When W(CO)₆ on the GaN(0001) surface with 3/4 ML NH₂ and 1/4 ML NH₃ on the top Ga atoms (coverage 0.95 per nm², intact) is calculated with r2SCAN+rVV10 (remark: not checked against measurements; the slab has an unscreened polarization field), the adsorbate binding energy Eb (more negative = stronger binding) is -0.48 eV. We ran optB88-vdW//rev-vdW-DF2 on (CH₃)₂NNH₂ adsorbed on Ru(0001) precovered with 1.9 chd per nm² (1.59 nm² cell, chd: 1,3-cyclohexadiene) (remark: the same calculation in rev-vdW-DF2 missed its lab check on clean surfaces) and found that its adsorption energy ΔE_ads (exothermic negative) is -1.39 eV. We ran optB88-vdW//rev-vdW-DF2 on Ir(EtCp)(cod) adsorbed on Ir(211) precovered with 1.1 (EtCp) per nm² (1.82 nm² cell, cod: 1,5-cyclooctadiene) (remark: the same calculation in rev-vdW-DF2 missed its lab check on clean surfaces; the layer rearranges into a higher form than its reference, and a lower one may exist; an adsorbate's ring lies on the surface, and has nearly left its metal; the search may have missed a lower arrangement of the layer) and found that its adsorption energy ΔE_ads (exothermic negative) is -3.56 eV and its ΔE_ads relative to the clean surface (positive = weaker adsorption) is 0.60 eV. When MoO2F2 adsorbed on Mo(110) precovered with 10.7 O per nm² (1.12 nm² cell) is calculated with optB88-vdW//rev-vdW-DF2 (remark: the same calculation in rev-vdW-DF2 missed its lab check on clean surfaces; the layer rearranges into a higher form than its reference, and a lower one may exist; the layer has a lower arrangement that the search missed), the adsorption energy ΔE_ads (exothermic negative) is -2.49 eV. We ran rev-vdW-DF2 on Cu(Me-amd) adsorbed on Al-terminated θ-CuAl2(001) precovered with 15.7 Al per nm² (1.46 nm² cell, Me-amd: N,N'-dimethylacetamidinate) (remark: this method missed its lab check on clean surfaces; the surface itself rearranges; an adsorbed state may be short-lived) and found that its adsorption energy ΔE_ads (exothermic negative) is -4.80 eV. We ran RPBE//rev-vdW-DF2 on adsorbed atomic Br on Al-terminated Al₃Ta(110) precovered with 17.9 × 10¹⁴ Ta atoms/cm² (1.4 nm² cell) (remark: the same calculation in rev-vdW-DF2 missed its lab check on clean surfaces) and found that its adsorption energy ΔE_ads (exothermic negative) is -4.21 eV and its ΔE_ads relative to the clean surface (positive = weaker adsorption) is -1.17 eV. When H2 adsorbed on Si-terminated NiSi2(111) precovered with 7.8 Cl per nm² (1.15 nm² cell) is calculated with optB88-vdW//rev-vdW-DF2 (remark: the same calculation in rev-vdW-DF2 missed its lab check on clean surfaces), the adsorption energy ΔE_ads (exothermic negative) is -0.06 eV and the ΔE_ads relative to the clean surface (positive = weaker adsorption) is 0.00 eV. When CF₄ on freestanding 1L-WS₂ (coverage 0.72 per nm², intact) is calculated with rev-vdW-DF2//r2SCAN+rVV10 (remark: not checked against measurements), the adsorbate binding energy Eb (more negative = stronger binding) is -0.15 eV. When adsorbed SiH₃N(CH₃)₂ on NiSi(111) (mixed Ni/Si termination, Cl precoverage 6.9 nm⁻²) (1.16 nm² cell) is calculated with rev-vdW-DF2 (remark: this method missed its lab check on clean surfaces), the adsorption energy ΔE_ads (exothermic negative) is -0.74 eV. We ran RPBE-D3//r2SCAN+rVV10 on SiH2(NEt2)2 adsorbed on Ge(100)-(2×1), with one OH and one H on each dimer, and every OH on the same side of the row (coverage 0.39 per nm², intact) (remark: not checked against measurements; at best metastable, as a reacted form is lower in r2SCAN+rVV10) and found that its adsorbate binding energy Eb (more negative = stronger binding) is -0.75 eV. When ZrCp(NMe2)3 adsorbed on amorphous HfO2 with 6.7 F per nm² (coverage 0.84 per nm², intact) is calculated with rev-vdW-DF2//r2SCAN+rVV10 (remark: not checked against measurements; one small patch, and a learned potential made the glass; the surface is metastable, as it has a lower form), the adsorbate binding energy Eb (more negative = stronger binding) is -1.93 eV. When Pt(CH3)2(CO)2 adsorbed on Si-terminated PtSi(011) (axes b < a < c) precovered with 3.8 CH3 per nm² (1.58 nm² cell) is calculated with RPBE//rev-vdW-DF2 (remark: the same calculation in rev-vdW-DF2 missed its lab check on clean surfaces), the adsorption energy ΔE_ads (exothermic negative) is 0.13 eV.